CdSb2O4 [P4_2/mbc, no. 135] by r2SCAN meta-GGA -> average volume per atom 18 Å³/atom
Cu2Pt2O3 [I4_1/amd, no. 141], temperature: 300 by HSE06 hybrid DFT -> lattice thermal conductivity along the c axis at 300 K (BTE, HSE06) 27.44 W m-1 K-1
LiInS2 [Pna21] by HSE06 hybrid DFT -> computed electronic band gap 3.3 eV; vs observed: band gap 3.59 eV (298 K)
Tl3MoF6 [C2/m], wavelength: 193 by HSE06 with independent particles -> α at 193 nm based on the HSE06 electronic structure 73.47 per μm, ε∞ (HSE06-IPA) 3.26
ZnSb2 [P41212], temperature: 300 by r2SCAN meta-GGA -> largest eigenvalue of κ_lat (r2SCAN, phonon BTE, T = 300 K) 7.07 W m-1 K-1, isotropic average of the lattice thermal conductivity tensor at 300 K without isotopic disorder (phonon Boltzmann equation, r2SCAN meta-GGA) 6.51 W m-1 K-1, 4-phonon to total scattering rate ratio for heat-carrying modes (phonon BTE, r2SCAN, 300 K) 8.4 %, r2SCAN BTE mean free path Λ50 at 50% thermal conductivity accumulation at 300 K 185.4 nm, aa component of the lattice thermal conductivity tensor at 300 K (BTE with r2SCAN force constants) 7.07 W m-1 K-1, lattice thermal cond. κ_latt ∥ b (T = 300 K, r2SCAN, Boltzmann eq.) 7.07 W m-1 K-1
Mg5Si3(101) surface [I4/mcm, no. 140] by DFT (PBEsol) -> specific surface energy 0.9 J/m²
HgZnSi2P4 [I-4], (100) surface by r2SCAN meta-GGA -> specific surface energy 0.9 J/m²
Ag2ZnTiSe4 [I-42m, no. 121], temperature: 600, bands: hse06, carriers: holes, doping: 19 by r²SCAN's bands fitted to HSE06's (with spin-orbit coupling) -> electronic band gap used (HSE06 hybrid functional, spin-orbit effects included) 1.37 eV
GdMgRuB6 [Pmma, no. 51] by HSE06 hybrid DFT -> computed electronic band gap 0.0 eV
CaNi3CoO8 [R-3m, no. 166] by r²SCAN+U (remark: the magnetic order is undecided) -> largest site-resolved magnetic moment 0.53 μB, saturation magnetization 0.08 T, magnitude of the spin polarization at the Fermi level 100 %, energy change from FM to the most stable non-FM ordering 1 meV per magnetic atom
CsSrBi(001) surface [P4/nmm, no. 129] by r2SCAN meta-GGA -> specific surface energy 0.1 J/m²
MgMnGe2O6 [R3, no. 146] by r²SCAN+U -> average volume per atom 10 Å³/atom
MgRuSn4 [I4/mcm, no. 140] by r2SCAN meta-GGA -> computed electronic band gap 0.0 eV
AcPtSb(10-12) surface [P6_3/mmc, no. 194] by r2SCAN meta-GGA -> work function 3.5 eV
Ag2AlBTe4 [I-4, no. 82], temperature: 900, bands: hse06, carriers: electrons, doping: 19 by phonons at Γ and the response to a field (r²SCAN) -> ε_static as supplied to AMSET 10.5, effective POP energy 22 meV
zinc gallium telluride (ZnGa2Te4) [I-42m, no. 121] by HSE06 hybrid DFT -> computed minimum vertical gap between the valence and conduction bands 1.33 eV, theoretical density 5.52 g/cm^3, energy relative to competing phases 9 meV per atom; vs observed: ZnGa2Te4 (defect chalcopyrite, I-4): band gap 1.35 eV (298 K), density 5.67 g/cm³ (structure uncertain)
SrHfV2WO11 [Cc, no. 9] by r2SCAN meta-GGA -> shear modulus 36 GPa, elastic modulus (E) 90 GPa
FeNiB2 [Pmc2_1, no. 26] by r2SCAN meta-GGA -> average volume per atom 8 Å³/atom
In3Ga4Sb3Te6 [F222, no. 22] by HSE06 hybrid DFT -> magnetic moment per atom 0.0 μ_B/atom
Fe7Ga [I4/mmm, no. 139] by r2SCAN meta-GGA -> formation energy -0.1 eV/atom
AlZrTe [P4/nmm, no. 129] by r²SCAN+rVV10 -> average volume per atom 22 Å³/atom
HgTaS2 [R-3m] by r²SCAN+rVV10, from the Fermi surface -> average plasma frequency 4.02 eV
TiSiTe [P4/nmm, no. 129] by optB86b-vdW -> theoretical density 5.75 g/cm^3, energy relative to competing phases 1 meV per atom, Fermi-level density of states 0.27 per eV per atom
Ni5Al6O14 [C2/m] by r2SCAN meta-GGA -> average volume per atom 9 Å³/atom